single N atom on clean rutile-phase GeO₂(110), 0.93 adsorbates per nm² by r²SCAN+rVV10 => shortest bond from adsorbate N to surface Ge 2.01 angstrom, shortest bond from adsorbate N to surface O 1.43 angstrom